DFT results

* thortveitite-type lutetium pyrosilicate, P = 1.5 GPa: HSE06 electron band mass 0.47 mₑ
* PbCuLa3S7 [P6_3, #173]: LDA electron band mass 0.66 mₑ